thermal ALD growth of rhodium on Rh(111) using Rh(acac)(CO)2–NH3–H2 cycles, doses: 10 Pa for 2 s then 100 Pa for 10 s then 100 Pa for 10 s, with 5 s purges, acac: acetylacetonate
functional: a mean-field microkinetic model on optB88-vdW//rev-vdW-DF2 (worse than guessing on published processes)
remark: this model missed its lab check; the model has no sink for the precursor's carbon, so any that stays limits growth; saturation is unsure, as dense layers rebuild the surface; self-limited growth
net growth per cycle (GPC) of Rh at 200 °C: 5.5 atoms/nm²